YSc5N6 [P-3m1] | MACE-MPA-0 (machine-learned potential) | min. optical phonon freq. at Γ (imag. as negative): 100.2 cm^-1
ordered ZnS0.5Se0.5 [P-4m2] | DFT (LDA) | total energy with respect to the P3m1 structure: -7.27 meV atom⁻¹